DFT results

With r2SCAN+rVV10, we obtain for Zn-Si co-doped wurtzite AlN with 8.33% Zn and 8.33% Si on the cation sites (fully relaxed, one Al40Zn4Si4N48 SQS, uniform switching through the layered hexagonal (P6_3/mmc) structure) (remark: this method missed its lab check; real films switch at far lower fields) a theoretical intrinsic coercivity from the steepest slope of the polarization-reversal path, forward of 34.4 MV/cm and a backward-switching intrinsic E_c, from the steepest gradient of the energy–polarization path of 35.0 MV/cm.
Calculations on an isolated pair of neutral Ru and Tl atoms (lowest electronic state found, relative to the separate atoms) with scalar-relativistic LDA (remark: not checked against measurements; lacks spin-orbit coupling, which matters here) yield a V(r = 1.1 Å) of 182.5 eV, a V(r = 1.2 Å) of 118.5 eV, a V(r = 1.3 Å) of 76.82 eV, a V(r = 1.4 Å) of 49.52 eV, a V(r = 1.5 Å) of 31.53 eV and a V(r = 1.6 Å) of 19.64 eV.
With ωB97M(2)//PBE0-D3(BJ), we obtain for the gas-phase reaction Zn(OEt)2 + H2O → Zn(OH)(OEt) + EtOH (remark: not checked against measurements; the saddle lies below the separated products; the reactants first form a complex; the barrier from the reactants' complex may be much higher) a H_TS − ΣH(separated reactants) at 298 K, one step of -20.8 kJ mol⁻¹.
With r²SCAN, we obtain for Li at an interstitial site in boron nitride (F-43m) (defect charge of +1) an isotropic on-site force constant of Li of 28.8 eV/Å².
With r2SCAN+rVV10//rev-vdW-DF2, we obtain for the reaction IrCp(CO)2(g) + 1/2 chd(g) → Ir(s) + 1/2 C6H6(g) + CpH(g) + 2 CO(g) (chd: 1,3-cyclohexadiene) (remark: this method missed its lab check, putting depositions too far uphill) a reaction energy (electronic) of 1.22 eV, a Gibbs reaction energy at 200 °C, all gases at 1 bar each of -0.28 eV, a Gibbs reaction energy at 300 °C, all gases at 1 bar each of -0.56 eV and a Gibbs reaction energy at 400 °C, all gases at 1 bar each of -0.83 eV.
Calculations on interstitial N next to interstitial O in 4H-SiC (P63mc) (4H polytype, charge +2, spin 1/2, about Cs symmetry, nucleus: Si with 4 C at 1.86 to 1.97 Å, 2.81 Å from the atom with the most spin, mean of 2 alike) with r2SCAN on HSE06 geometries yield an atomic spin population (Voronoi partitioning) of 0.041 electrons.
With PBEsol on r2SCAN+rVV10 geometries, we obtain for a shorted capacitor of tetragonal (P42/nmc) ZrO2 (100) between Mo(110) electrodes (8 cation planes thick, clamped to the polar phase's lattice, pseudocubic indices, fourfold axis in the plane along the polar phase's long axis, bcc Mo strained to fit the film, abrupt single-domain model) (remark: not checked against measurements) a magnitude of the out-of-plane electric field in the film of 0.0 MV/cm.
With optB88-vdW//rev-vdW-DF2, we obtain for the reaction Ta(CH3)3Cl* + AlH(CH3)2Cl* → Ta(CH3)4Cl* + AlH(CH3)Cl* on Al-terminated Al3Ta(110) (remark: this method puts whole depositions too far uphill) a ΔE of reaction with adsorbates at infinite separation of 0.62 eV.